Simulation summary

Task: estimate the rVV10 result for ZrSe3 [P2_1/m, monoclinic] (-1% strain applied along the [010] axis).
Answer: computed energy gap 0.26 eV
In experiments on unstrained ZrSe3 (ZrSe3 type, P21/m), the optical gap is 1.25 eV.

Task: estimate the LDA result for RbAsF6 [R-3, rhombohedral] (remark: doubtful: it includes the strain energy of another functional's geometry).
Answer: ΔHf -2.64 eV per atom

Task: estimate the r²SCAN result for InGa3As2Sb2 [Amm2] (+3% biaxial strain in the (010) plane).
Answer: V/N 28.4 A^3/atom

Task: estimate the MS2 result for B2NP [R3m, rhombohedral] (biaxially strained by +1.5% in the (0001) plane).
Answer: computed energy gap 0.97 eV

Q: What does LDA give for SnSi2O6 [C2] (at 8 GPa)?
A: The unit cell dimension a is 7.791 angstrom, the cell length b is 4.618 angstrom, the lattice parameter c is 5.448 angstrom, the calculated density is 4.630 g cm⁻³, the mean nearest-neighbour distance is 1.649 angstrom and the shortest center-to-vertex distance in the O coordination polyhedron is 1.600 angstrom.

Task: estimate the PBEsol result for Co3PtNi3 [R3m, rhombohedral] (-1% strain applied along the [0001] axis).
Answer: computed energy gap 0.00 eV

Q: What does PBEsol give for HfZrO4 [Pban, orthorhombic] (remark: doubtful)?
A: The ε(0) is 58.7.
Measurements on Hf0.5Zr0.5O2 (alloy, Pca21) find a static permittivity of 33.66 (at 100 kHz, 12 nm ALD ferroelectric film between TiN electrodes, annealed at 500 °C, from butterfly-shaped voltage sweep, capacitance-voltage).

Q: What does r²SCAN give for WMoO6 [Fm-3m] (remark: doubtful)?
A: The hole effective mass mh* harmonically averaged over directions is 1.663 m_0.

Q: What does r2SCAN+D3(BJ) give for BiNbTe4 [P21/m] (at 1 GPa)?
A: The distance from Te to its farthest first-shell neighbor is 3.707 angstrom and the volumetric strain is -2.848 %.

Task: estimate the PET-OMat-S (machine-learned potential) result for Mo2Re2S7Se [P3m1, trigonal] (remark: doubtful: it includes the strain energy of another functional's geometry).
Answer: ΔHf -0.54 eV per atom

Q: What does PET-MAD-S 1.6 (machine-learned potential) give for In2Ga3N5 [R3m, rhombohedral]?
A: The C44 is 62.68 GPa, the Hill-averaged Poisson ratio is 0.295, the Vickers hardness (empirical model) is 11.72 GPa, the isotropic aggregate VP is 6.410 km s⁻¹, the transverse elastic wave velocity in the polycrystal is 3.458 km s⁻¹ and the Debye temperature from elastic constants is 488.5 K.

Q: What does PBE give for HgAsSe2 [R-3m, rhombohedral]?
A: The calculated density is 7.557 g cm⁻³, the mean nearest-neighbour distance is 2.823 angstrom, the unit cell dimension a is 3.996 angstrom, the lattice parameter c is 20.66 angstrom and the average distance from the As site to its 6 nearest neighbors is 2.762 angstrom.